Calculated properties

With DFT-r2SCAN, we obtain for Ba2LuBiO6 (space group Fm-3m, No. 225) an energy separation between the two highest valence bands of 0.00 eV. With DFT-r2SCAN, we obtain for Mn2Pd5Sb (space group Pbam, No. 55) a density of states at the Fermi energy including spin-orbit interaction of 0.40 per eV per atom. With r2SCAN+rVV10, we obtain for C4H4BrCuO4PS (space group P21/c, No. 14) a P 3p electron count per atom (filled states) of 1.3, a band center ε_3p − E_VBM of occupied P states of -5.91 eV, an O 2p electron count per atom (filled states) of 5.1, a band center ε_2p − E_VBM of occupied O states of -3.90 eV, a S 3p electron count per atom (filled states) of 3.7 and a band center ε_3p − E_VBM of occupied S states of -3.33 eV. With r2SCAN+rVV10, we obtain for La2InSb (space group Cmcm) a volume per atom of 34.2 Å³ per atom. Calculations on Ni3CoF8 (space group C222, No. 21) with r2SCAN+U yield a magnetic moment per atom of 0.42 μB per atom. Calculations on CuC10N2H6I4Br2 (space group P-1, No. 2) with r2SCAN+rVV10 yield an absolute difference between majority- and minority-spin VBM energies of 0.21 eV and a fully spin-polarised energy range at the bottom of the conduction band of 1.69 eV. With r2SCAN+U, we obtain for Co3Mn3V2O16 (space group P1, No. 1) a G of 80.5 GPa, an E-modulus of 202 GPa, a Poisson's ratio of 0.25, a mass density of 4.85 g/cm3, a bulk modulus under hydrostatic loading of 135 GPa and a universal anisotropy of 0.19. Calculations on ScW4O12 (space group C2/m) with r2SCAN+U yield an avg. Bader charge (Sc) of 2.12 e, an avg. Bader charge (W) of 3.02 e and an avg. Bader charge (O) of -1.18 e. Calculations on Zr4AuZnC2 (space group P-6m2) with DFT-r2SCAN yield an absorption cross section per unit volume of a small sphere in water from 400 to 700 nm of 15 μm²/μm³ and an absorption cross section per unit volume of a small sphere in water from 700 to 1350 nm of 8.0 μm²/μm³. With DFT-r2SCAN, we obtain for Nb2V4W3 (space group P-3m1) a resistivity × MFP, worst axis of 7.08 ×10⁻¹⁶ Ω m². With DFT-r2SCAN, we obtain for Cs2RbPa2O7 (space group I4/mmm) a shortest Pa–O distance of 2.01 Å, a shortest Rb–O distance of 3.09 Å and a shortest Cs–O distance of 3.14 Å. With DFT-r2SCAN, we obtain for Pd2InSb (space group P21/c, No. 14) a resistivity × MFP, worst axis of 23.8 ×10⁻¹⁶ Ω m². With r2SCAN+SOC, we obtain for K3BiAs6Se12 (space group P-3) a valence-band spin splitting of 0.00 meV, a k-linear spin-splitting coefficient of the valence band of 0.00 eV Å, a conduction band spin-splitting energy of 0.00 meV and a spin-splitting parameter α of the conduction band of 0.00 eV Å. With DFT-HSE06, we obtain for Mg2NiTa2O8 (space group C2/c, No. 15) a largest sphere-integrated Ni moment magnitude of 1.73 μB. Calculations on the 99Ru nuclear gamma resonance (NGR) spectrum of ScRuPdAl (space group Pmmm, No. 47) with DFT-r2SCAN yield a ruthenium isomer shift referenced to metallic ruthenium of -0.40 mm/s, an e²qQ for Ru of 0.59 mm/s, a V_zz(Ru) of 7.59 ×10²¹ V/m² and a (V_xx − V_yy)/V_zz at the Ru site of 0.27. With DFT-r2SCAN, we obtain for KGd(BH4)4 (space group P21/c, No. 14) a ΔH_f of -0.35 eV atom⁻¹. Calculations on HgPuI3 (space group P-1, No. 2) with r2SCAN+rVV10 yield an E_hull of 109 meV atom⁻¹, an E_coh of 2.78 eV atom⁻¹, a mass density of 5.85 g/cm3 and a formation energy with SOC of -0.975 eV atom⁻¹. Calculations on V3Mo2Cr (space group Cmmm) with DFT-r2SCAN yield an avg. Bader charge (V) of 0.58 e, an avg. Bader charge (Mo) of -0.74 e and an avg. Bader charge (Cr) of -0.27 e. Calculations on Rb2Zn2AsP (space group P-6m2) with r2SCAN+rVV10 yield an avg. Bader charge (Rb) of 0.75 e, an avg. Bader charge (Zn) of 0.41 e, an avg. Bader charge (As) of -1.10 e and an avg. Bader charge (P) of -1.20 e. With DFT-r2SCAN, we obtain for Ca3LaAu2 (space group Pmc21, No. 26) a resistivity × MFP, worst axis of 56.3 ×10⁻¹⁶ Ω m². Calculations on ScNi4Al3 (space group R-3m, No. 166) with DFT-r2SCAN yield a volume per atom of 12.7 Å³ per atom. Calculations on LaNiZn (space group P-62m, No. 189) with DFT-r2SCAN yield a resistivity × MFP, worst axis of 20.7 ×10⁻¹⁶ Ω m². With DFT-r2SCAN, we obtain for ThPa3O8 (space group R-3m, No. 166) a magnetic moment per atom of 0.25 μB per atom. With DFT-r2SCAN, we obtain for Sc3Mg2 (space group P4/mmm, No. 123) an unscreened Drude plasma energy of 2.45 eV, a minimum unscreened plasma energy over polarizations of 1.02 eV, an energy of the lowest-lying plasmon of 12.12 eV, a −ε_1/ε_2 at 633 nm of 0.03, a solar absorptance α_s (opaque) of 43 % and a visible transmittance T_vis at a film thickness of 10 nm of 27 %. Calculations on Rb2HoPuTe4 (space group P2/m, No. 10) with r2SCAN+rVV10 yield an effective mass of holes at 4° to the a-axis of 0.52 m₀, a b-axis hole mass m_h,b of 2.2 m₀ and a m* of holes at 4° from the normal to (001) of 6.4 m₀. Calculations on Ca2Ir4SnGe3 (space group P-4m2, No. 115) with DFT-r2SCAN yield a C11 of 182 GPa, a C12 of 118 GPa, a C13 of 120 GPa, a C33 of 205 GPa, a C44 of 42.4 GPa and a C66 of 63.3 GPa. With DFT-r2SCAN, we obtain for Pr2Ta3O8Se2 (space group Pnnm, No. 58) a shortest Ta–O distance of 1.83 Å, a shortest Pr–O distance of 2.49 Å and a shortest Ta–Se distance of 2.55 Å. Calculations on C12H12BiI3N2 (space group P-1, No. 2) with r2SCAN+rVV10 yield a Bi 6s electron count per atom (filled states) of 2.0, a band center ε_6s − E_VBM of occupied Bi states of -9.85 eV, a Bi 6p electron count per atom (filled states) of 2.1, a band center ε_6p − E_VBM of occupied Bi states of -3.39 eV, an I 5p electron count per atom (filled states) of 5.4 and a band center ε_5p − E_VBM of occupied I states of -1.14 eV. Calculations on SrSbS2F (space group P-1, No. 2) with r2SCAN+rVV10 yield an electron effective mass m_e* along the b direction of 0.15 m₀ and an electron effective mass along a of 1.1 m₀. With r2SCAN+rVV10, we obtain for La4GaTeS2 (space group P2/m) a computed energy band gap of 0.00 eV. With DFT-r2SCAN, we obtain for TaNi4Pt (space group F-43m, No. 216) an optical reflectivity R at 450 nm of 56 %, an optical reflectivity R at 550 nm of 57 %, an optical reflectivity R at 633 nm of 61 % and an optical reflectivity R at 650 nm of 62 %. Calculations on Sc4Pt3 (space group R-3m, No. 166) with DFT-r2SCAN yield a G of 50.1 GPa, an E-modulus of 132 GPa, a Poisson's ratio of 0.32, a mass density of 9.31 g/cm3, a bulk modulus under hydrostatic loading of 122 GPa and a universal anisotropy of 0.17.